First-principles data

With r2SCAN, we obtain for the (010) surface of monoclinic strontium disulfide (SrS₂) [C2/c] (t_film = 6.7 Å) a surface formation energy of 0.8 J/m^2.
With HSE06, we obtain for monoclinic sodium palladium nickel oxide (Na₂PdNiO₄) [P2/m] an E_f of -1.2 eV atom⁻¹.
With rev-vdW-DF2, we obtain for a N-for-S substitution (NS) (site 2 of 3) in trigonal SnPtS₃Te [P3m1] (1/12 substitution) a near-Fermi-level density of states (DOS, window half-width ≈ 0.4 eV) of 0.408 states/eV per atom.
Calculations on tetragonal Ag₄TeO₅(001) [I4/m] (t_film = 7.8 Å) with PBEsol yield an electron affinity of 5.5 eV.
Calculations on the (001) surface of orthorhombic magnesium titanium nitride (MgTi₄N₅) [Immm] (t_film = 14.9 Å) with r2SCAN+rVV10 yield a calculated E_g of 0.0 eV.
Calculations on FeCo4Pd3B8 [P1] with PET-OMat-S (machine-learned potential) yield a volume per atom of 9 A^3/atom.
Calculations on monoclinic yttrium indium gallium nitride (YInGaN₃) [P2₁] with PET-OMat-S+D3(BJ) (machine-learned potential) yield a volume per atom of 15 A^3/atom.
With rev-vdW-DF2, we obtain for W2SeTe3 [P2/m] an electron band mass of 0.48 m_0.
Calculations on a Mo-for-Ta substitution (MoTa) in M'-yttrium orthotantalate (1/4 substitution) with DD-RSH-CAM (remark: doubtful: differences from other cells or methods may come from unequal k-meshes, smearings or other settings) yield a largest single-site spin moment (m_max) of 0.592 μ_B.
With EAM (force field), we obtain for the (110) surface of orthorhombic Ti₃MoPt intermetallic [Cmcm] (t_film = 8.5 Å) a surface formation energy of 1.8 J/m^2.
Calculations on trigonal Pt₃Ni₂CuAl₉ intermetallic [P3m1] with r2SCAN yield a lattice parameter a of 4.131 Å and a c-axis length of 15.18 Å.
With r2SCAN, we obtain for a neutral Hf vacancy (VHf) (4-fold site) in orthorhombic Hf₅IrGa₂ intermetallic [Fmmm] (relative to the pure elements, supercell of 32 atoms) a formation energy E_f of 2.0 eV.
Calculations on the (110) surface of tetragonal Ti₂MoAu intermetallic [P4/mmm] (t_film = 4.5 Å) with HSE06 yield a near-Fermi-level density of states (DOS, window half-width ≈ 0.2 eV) of 0.554 states/eV per atom.
Calculations on a vanadium-for-Pt substitution in pyrite platinum dinitride (1/8 substitution) with r2SCAN+rVV10 (remark: doubtful: it includes the strain energy of another functional's geometry) yield a substitutional energy of -1.2 eV.
With PBEsol, we obtain for orthorhombic yttrium copper germanide (Y₂CuGe₆) [Amm2] a near-Fermi-level density of states (DOS, window half-width ≈ 0.2 eV) of 0.222 states/eV per atom.
Calculations on a Pt-for-Cu substitution (PtCu) (site 2 of 3) in orthorhombic Sr₄Cu₃Ga intermetallic [Pmm2] (1/12 substitution) with HSE06 (remark: doubtful: it includes the strain energy of another functional's geometry) yield a substitutional energy of -2.0 eV.
With r2SCAN+rVV10, we obtain for a Mo-for-Sn substitution (MoSn) in hexagonal Cu₃Sn intermetallic [P6₃/mmc] (1/6 substitution) a substitutional energy of 2.2 eV.
Calculations on tetragonal Mn₄Al₃ intermetallic [I4/mmm] with PET-OMat-S (machine-learned potential) yield an E_f of -0.2 eV atom⁻¹.
With HSE06, we obtain for a Lu-for-In substitution (LuIn) in hexagonal InGaO₃ (1/6 substitution) a substitutional energy of -4.9 eV.
Calculations on the (100) surface of tetragonal calcium rhodium gallium silicide (CaRh₂GaSi) [I4mm] (t_film = 8.2 Å) with r2SCAN yield a near-Fermi-level density of states (DOS, window half-width ≈ 0.2 eV) of 0.532 states/eV per atom.
With PBEsol, we obtain for a Zn-for-In substitution (ZnIn) (site 3 of 3) in tetragonal In₆As₅Sb [P4̄m2] (x_Zn = 8.33%) (remark: doubtful) a net spin magnetisation per cell of 0.377 μ_B and a largest single-site spin moment (m_max) of 0.041 μ_B.
Calculations on tetragonal yttrium zirconium nitride (YZrN₂) [P4/mmm] with mBEEF yield a near-Fermi-level density of states (DOS, window half-width ≈ 0.4 eV) of 0.232 states/eV per atom.
Calculations on the (0001) surface of trigonal tristrontium diarsenide (Sr₃As₂) [P3̄m1] (t_film = 6.7 Å) with HSE06+BSE yield a binding energy of the lowest zero-momentum exciton of 0.572 eV and a lowest dipole-allowed exciton energy of 1.608 eV.
With mBEEF, we obtain for a neutral H interstitial defect (Hᵢ) in tetragonal potassium platinum gold oxide (K₅PtAuO₂) [P4/mmm] (supercell size: 36 atoms) a net spin magnetisation per cell of 1.002 μ_B and a largest single-site spin moment (m_max) of 0.147 μ_B.
Calculations on the (100) surface of tetragonal Ti₂Al₃ intermetallic [I4/mmm] (t_film = 7.0 Å) with r2SCAN yield a ⟨d_NN⟩ of 2.708 Å, a distance between the top and bottom atomic planes of the slab of 5.423 Å and a shortest interatomic contact of 2.624 Å.
Calculations on the (110) surface of tetragonal V₃CoNi₂ intermetallic [P4/mmm] (t_film = 8.9 Å) with HISS yield a near-Fermi-level density of states (DOS, window half-width ≈ 0.2 eV) of 0.638 states/eV per atom.
Calculations on the (100) surface of monoclinic Mn₂Pd₃Au₆ intermetallic [C2/m] (t_film = 8.6 Å) with r2SCAN yield a near-Fermi-level density of states (DOS, window half-width ≈ 0.2 eV) of 0.354 states/eV per atom, a DOS spin polarization near E_F of -3.90 % and a largest single-site spin moment (m_max) of 4.362 μ_B.
Calculations on a B-for-C substitution (BC) in tetragonal yttrium cobalt carbide (YCoC) [P4₂/mmc] (1/8 substitution) with HSEsol yield a near-Fermi-level density of states (DOS, window half-width ≈ 0.4 eV) of 0.219 states/eV per atom, a DOS spin polarization near E_F of 19.80 %, a net spin magnetisation per cell of 13.02 μ_B and a largest single-site spin moment (m_max) of 1.883 μ_B.
Calculations on the (110) surface of NbPtSi [Pnma] (8.2 Å film) with EV93 yield an electron work function of 3.9 eV.
Calculations on the (112̄0) surface of rhombohedral scandium vanadium oxide (ScVO₃) [R3̄] (t_film = 10.3 Å) with r2SCAN yield an electron affinity of 3.7 eV.
Calculations on a sheet of ScPoBr [Pmmn] (1 layer) with HSEsol yield a calculated E_g of 0.9 eV.
Calculations on tetragonal MoIr₃Al₂ intermetallic [P4/mmm] with PBEsol (remark: without LO-TO splitting) yield a maximum zone-center phonon frequency (no LO-TO splitting) of 414 cm-1.